Simulation summary

Q: What does r2SCAN meta-GGA give for Mg on B's site next to a vacancy of N in h-BN (space group P63/mmc) (at the measured lattice, charge -2) (remark: such values missed their lab check, which had only other elements)?
A: The initial-state B 1s binding-energy shift from the perfect crystal (mean over 2 atoms 1.7 Å from the defect's centre) is -2.29 eV, the initial-state B 1s binding-energy shift from the perfect crystal (mean over 2 atoms 2.7 Å from the defect's centre) is -2.51 eV, the initial-state B 1s binding-energy shift from the perfect crystal (one atom 2.8 Å from the defect's centre) is -1.04 eV, the initial-state B 1s binding-energy shift from the perfect crystal (mean over 2 atoms 3.4 Å from the defect's centre) is -2.34 eV, the initial-state B 1s binding-energy shift from the perfect crystal (one atom 3.5 Å from the defect's centre, the lower in value of 2 sorts there) is -2.32 eV and the initial-state B 1s binding-energy shift from the perfect crystal (mean over 2 atoms 3.5 Å from the defect's centre, the higher in value of 2 sorts there) is -0.81 eV.